Task: estimate the MACE-MPA-0 (machine-learned potential) result for Hf2CuAs4 (space group P-4m2).
Answer: lowest Γ-point phonon frequency excluding acoustic modes (imaginary reported as negative) 67.34 cm-1

Task: estimate the DFT-r2SCAN result for SiN2 (space group Pa-3) (+2.4% biaxial strain in the (001) plane, other dimensions held).
Answer: lowest Γ-point phonon frequency excluding acoustic modes (imaginary reported as negative) 395.5 cm-1, ε_∞ (isotropic average) 5.351 and directionally averaged long-wavelength refractive index 2.313

Task: estimate the DFT-HSE06 result for NbW4Mo (space group C2/m) (at 6 GPa).
Answer: lowest Γ-point phonon frequency excluding acoustic modes (imaginary reported as negative) 161.2 cm-1

Task: estimate the DFT-r2SCAN result for Cu2CdGeSe4 (space group I-4) (on the lattice of Cu2ZnGeSe4).
Answer: lowest Γ-point phonon frequency excluding acoustic modes (imaginary reported as negative) 43.52 cm-1

Q: What does DFT-PBEsol give for SrBePH (space group P3m1)?
A: The lowest Γ-point phonon frequency excluding acoustic modes (imaginary reported as negative) is 195.6 cm-1, the ε_∞ (isotropic average) is 8.640, the directionally averaged long-wavelength refractive index is 2.939 and the birefringence Δn (n_e − n_o) is -0.122.

Q: What does DFT-PBEsol give for Pb2ZnSeS2 (space group C2/c) (on the lattice of Pb2SnSeS2)?
A: The lowest Γ-point phonon frequency excluding acoustic modes (imaginary reported as negative) is -137.8 cm-1.

Q: What does DFT-HSE06 give for Rb3Al2GaBi3H3 (space group R3) (+3% uniaxial strain along [1-100], other dimensions held)?
A: The lowest Γ-point phonon frequency excluding acoustic modes (imaginary reported as negative) is 44.99 cm-1.

Task: estimate the PET-OMat-S (machine-learned potential) result for LuAl2Si2 (space group P-3m1) (+1.6% biaxial strain in the (0001) plane, other dimensions held).
Answer: lowest Γ-point phonon frequency excluding acoustic modes (imaginary reported as negative) 137.2 cm-1

Task: estimate the DFT-PBEsol result for B3NP2 (space group Imm2) (+1.2% uniaxial strain along [001]).
Answer: lowest Γ-point phonon frequency excluding acoustic modes (imaginary reported as negative) 286.9 cm-1, mean phonon thermal conductivity κ_ph at a temperature of 300 K 119.3 W/m-K and average lattice thermal conductivity of the isotopically pure crystal at room temperature 125.6 W/m-K

Q: What does vdW-DF-C09 give for Sr2Cu (space group Pnnm)?
A: The lowest Γ-point phonon frequency excluding acoustic modes (imaginary reported as negative) is 35.82 cm-1.

Task: estimate the DFT-HSE06 result for monoclinic HfMo2O8 (space group C2/c).
Answer: lowest Γ-point phonon frequency excluding acoustic modes (imaginary reported as negative) 67.89 cm-1

Task: estimate the DFT-r2SCAN result for α-SrUO4.
Answer: lowest Γ-point phonon frequency excluding acoustic modes (imaginary reported as negative) 125.8 cm-1, ε_∞ (isotropic average) 5.628, directionally averaged long-wavelength refractive index 2.372 and birefringence Δn (n_e − n_o) -0.370

Task: estimate the DFT-PBEsol result for LaYPt2 (space group Amm2).
Answer: lowest Γ-point phonon frequency excluding acoustic modes (imaginary reported as negative) 66.95 cm-1, λ_e-ph 0.324 and conduction-electron mean free path at room temperature 7.623 nm

Task: estimate the PET-MAD-S 1.6 (machine-learned potential) result for Pb4MgS5 (space group R-3m) (at 2 GPa).
Answer: lowest Γ-point phonon frequency excluding acoustic modes (imaginary reported as negative) 35.26 cm-1

Q: What does SevenNet-0 (machine-learned potential) give for IrNiGeSi (space group Pmc21) (remark: doubtful: it relaxed to a cell whose proportions differ from the given one's by over 8%)?
A: The lowest Γ-point phonon frequency excluding acoustic modes (imaginary reported as negative) is 77.29 cm-1.

Task: estimate the MACE-MPA-0 (machine-learned potential) result for Ti4IrCu3 (space group P4mm).
Answer: lowest Γ-point phonon frequency excluding acoustic modes (imaginary reported as negative) 37.66 cm-1